Calculated properties

compound; theory; remark; 200 °C forward rate constant per site at unit coverages, log10(k/s⁻¹); 300 °C forward rate constant per site at unit coverages, log10(k/s⁻¹); 400 °C forward rate constant per site at unit coverages, log10(k/s⁻¹)
reaction of adsorbed Al(CH3)3F with adsorbed MoF5 to form adsorbed Al(CH3)2F and Mo(CH3)F5 on Mo(110); harmonic transition-state theory on r²SCAN+rVV10//rev-vdW-DF2; "the same calculation in rev-vdW-DF2 missed its lab check on barriers; the barrier may be far too high, as the path may not begin at the reactant's lowest pose; only an estimate, as no saddle converged; a reactant or product has no intact minimum"; -4.7; -1.8; 0.2